Computed values

Crystal	Space group	Functional	Energy of formation [eV per atom]
Ag4Se3	I4_1/amd, #141	r2SCAN+D3(BJ)	0.07
VZn2O4	C2/m, #12	HSE06	-1.93